DFT results

SiH2I2* dissociation to SiHI2* + H* on the (111) face of Si-terminated NiSi2 carrying 1.7 PF3 per nm², lateral cell area: 1.15 nm² / harmonic transition-state theory on RPBE//rev-vdW-DF2 (remark: any barrier to entering the layer is left out) / decadic logarithm of the reactive sticking coefficient at 300 °C in the absence of blocking by the layer: -12.4
H2O* dissociation into OH* + H* on the Ir(111) surface at an acac coverage of 3.1 nm⁻², 1.61 nm² cell, acac: acetylacetonate / harmonic transition-state theory on r²SCAN+rVV10//rev-vdW-DF2 (remark: the same calculation in rev-vdW-DF2 missed its lab check on clean surfaces' barriers; the layer has a lower arrangement that the search missed; the barrier may be too high, as the path starts above the reactants' lowest state; counts from the reactant's rearranged layer; the top may be too high, as its layer is in a higher form than the reactant's; the search may have missed a lower arrangement of the layer; any barrier to entering the layer is left out) / decadic logarithm of the reactive sticking coefficient at 300 °C in the absence of blocking by the layer: -1.5
AlI3* → AlI2* + I* step on Al/Sc-terminated Al3Sc(111) carrying 2.5 preadsorbed acetylacetonate (acac) ligands per nm², 2.03 nm² cell, acac: acetylacetonate / harmonic transition-state theory on RPBE//rev-vdW-DF2 (remark: the layer rearranges into a higher form than its reference, and a lower one may exist; any barrier to entering the layer is left out; may be too fast, as any rise to the separated fragments isn't counted) / decadic logarithm of the reactive sticking coefficient at 300 °C in the absence of blocking by the layer: -14.6
the reaction Mo(PhMe)2* → Mo(cyclo[C(CH2)CHCHCHCHCH])(PhMe)* + H* on Mo(110) precovered with 9.1 NH per nm², 1.75 nm² cell / harmonic transition-state theory on optB88-vdW//rev-vdW-DF2 (remark: the same calculation in rev-vdW-DF2 missed its lab check on clean surfaces' barriers; the layer has a lower arrangement that the search missed; the barrier may be too high, as the path starts above the reactants' lowest state; the layer rearranges into a higher form than its reference, and a lower one may exist; any barrier to entering the layer is left out; may be too fast, as any rise to the separated fragments isn't counted) / decadic logarithm of the reactive sticking coefficient at 300 °C in the absence of blocking by the layer: -4.8
elementary step HCOOH* → COOH* + H* on O-covered Ru(0001) with 5.9 preadsorbed O atoms per nm², lateral cell area: 1.02 nm² / harmonic transition-state theory on r²SCAN+rVV10//rev-vdW-DF2 (remark: the same calculation in rev-vdW-DF2 missed its lab check on clean surfaces' barriers; the barrier may be too high, as the path starts above the reactants' lowest state; any barrier to entering the layer is left out) / decadic logarithm of the reactive sticking coefficient at 300 °C in the absence of blocking by the layer: -0.3
reaction AlH3(N(CH3)3)* → AlH2(N(CH3)3)* + H* on Al-terminated RuAl(100) precovered with 2.5 (EtCp) per nm², lateral cell area: 1.61 nm² / harmonic transition-state theory on RPBE//rev-vdW-DF2 (remark: the layer rearranges into a higher form than its reference, and a lower one may exist; the search may have missed a lower arrangement of the layer; any barrier to entering the layer is left out; may be too fast, as any rise to the separated fragments isn't counted) / decadic logarithm of the reactive sticking coefficient at 300 °C in the absence of blocking by the layer: -19.8
reaction Rh(acac)(cod)* → Rh(CH3C(O)CHC(CH2)O)(cod)* + H* on Rh(211) precovered with 7.9 O per nm², 1.78 nm² cell, acac: acetylacetonate, cod: 1,5-cyclooctadiene / harmonic transition-state theory on rev-vdW-DF2 (remark: this method missed its lab check on clean surfaces' barriers; may be too fast, as any rise to the separated fragments isn't counted) / decadic logarithm of the reactive sticking coefficient at 300 °C in the absence of blocking by the layer: -3.9
reaction Ti(N(CH3)2)3(Cp)* → Ti(CH3NCH2)(N(CH3)2)2(Cp)* + H* on Si/Ti-terminated C54-TiSi2(131) (axes a < b < c) / harmonic transition-state theory on rev-vdW-DF2 (remark: this method missed its lab check on barriers; the barrier may be too low, as DFT didn't follow the whole path) / log10 of the reaction probability per gas-surface collision at 300 °C: 0.0
reaction SiH3CH3* → SiH2CH3* + H* on Si-terminated tetragonal MoSi2(112) precovered with 4.0 PF3 per nm², lateral cell area: 1.24 nm² / harmonic transition-state theory on RPBE//rev-vdW-DF2 (remark: the layer has a lower arrangement that the search missed; the surface itself rearranges; counts from the reactant's rearranged layer; the top may be too high, as its layer is in a higher form than the reactant's; the search may have missed a lower arrangement of the layer; only an estimate, as no saddle converged) / decadic logarithm of the reactive sticking coefficient at 300 °C in the absence of blocking by the layer: -14.8
reaction Al(N(CH3)2)3* → Al(N(CH3)2)2* + N(CH3)2* on Al/Ni-terminated NiAl(110) precovered with 1.2 iPr-dad per nm², 1.64 nm² cell, iPr-dad: 1,4-diisopropyl-1,4-diazabutadiene / harmonic transition-state theory on rev-vdW-DF2 (remark: this method missed its lab check on clean surfaces' barriers; any barrier to entering the layer is left out; may be too fast, as any rise to the separated fragments isn't counted) / decadic logarithm of the reactive sticking coefficient at 300 °C in the absence of blocking by the layer: 0.0
splitting of surface-bound SiH4 into adsorbed SiH3 and one hydrogen adatom on the silicon-terminated (10-12) face of NbSi2 precovered with 16.3 fluorine atoms per square nanometer, lateral cell area: 1.53 nm² / harmonic transition-state theory on RPBE//rev-vdW-DF2 (remark: the layer has a lower arrangement that the search missed; the surface itself rearranges; the layer rearranges into a higher form than its reference, and a lower one may exist; may include a further rebuilding of the surface) / decadic logarithm of the reactive sticking coefficient at 300 °C in the absence of blocking by the layer: -22.9
SiHCl3* → SiHCl2* + Cl* on Co/Si-terminated CoSi(100) with 1.9 (EtCp) per nm² already adsorbed, lateral cell area: 1.56 nm² / harmonic transition-state theory on r²SCAN+rVV10//rev-vdW-DF2 (remark: the same calculation in rev-vdW-DF2 missed its lab check on clean surfaces' barriers; any barrier to entering the layer is left out; DFT didn't follow the whole path; the slab's lower magnetic state isn't used) / decadic logarithm of the reactive sticking coefficient at 300 °C in the absence of blocking by the layer: -0.8
the reaction RuF5* → RuF4* + F* on Ru/Si-terminated CsCl-type RuSi(110) precovered with 14.4 Si per nm², 0.97 nm² cell / harmonic transition-state theory on optB88-vdW//rev-vdW-DF2 (remark: the same calculation in rev-vdW-DF2 missed its lab check on clean surfaces' barriers; no saddle was found on the path; may be too fast, as any rise to the separated fragments isn't counted; further bonds break past the saddle) / log10 of the reaction probability per gas-surface collision at 300 °C: 0.0